Calculated properties

Formula & Space group & Case & experimental value & Method & Calculated band-gap energy [eV] \\
\hline
CuZnAs & F-43m & (110) surface, 10.1 Å film & - & HSE06 & 0.00 \\
IrNi & #166 & - & - & PBEsol+SOC & 0.00 \\
YSc2N3(100) surface & #63 & 5.7 Å film & - & HSE06 & 2.20 \\
HfTi4C2N3(110) surface & #107 & 8.6 Å film & - & HISS & 0.00 \\
La2AlSi & Amm2 & - & - & HISS+SOC & 0.00 \\
FeGa2Se4 & #121 & - & - & PBEsol & 0.00 \\
ordered TiMnCoSn0.75Ge0.25 & #215 & - & - & r2SCAN & 0.20 \\
AuCu2NiSn2(100) surface & #12 & 19.5 Å film & - & HSE06 & 0.00 \\
Ir2Ni3(10-11) surface & #166 & 9.1 Å film & - & LDA & 0.00 \\
Pb2PdCl6(001) surface & #14 & 8.1 Å film & - & HSE06 & 3.21 \\
RhCoZnSn(110) surface & #216 & 6.4 Å film & - & r2SCAN & 0.00 \\
Sc2TiO5 & Cmcm & (001) surface, 20.0 Å film & - & LDA & 3.19 \\
La3AgO6 & P2/m & (110) surface, 12.7 Å film & - & HSE06 & 2.46 \\
AlB3PAs3 & #6 & - & - & HSEsol & 0.43 \\
TlAsTe2 & #166 & - & TlAsTe2 (amorphous): optical gap 0.62 eV (300 K) & HSE06 & 0.54 \\
Pd3Au2AgSn6(100) surface & #12 & 6.6 Å film & - & HISS & 0.00 \\